α-quartz SiO$_{2}$(0001) with 9.7 OH per nm², all in geminal Si(OH)2 pairs, etch step (*O)2SiF2 + HF(g) + HF(g) → (*O)SiF3 + *OH + HF(g) (HF breaking the Si-O back bond, with a second HF as the proton's relay), simulation cell with a 1.44 nm² cross-section parallel to the surface by ωB97M-V//r2SCAN+rVV10 with a CCSD(T) cluster correction (remark: not checked against measurements; a better way to the gas may need less) => energy change on desorption of the gaseous product 0.33 eV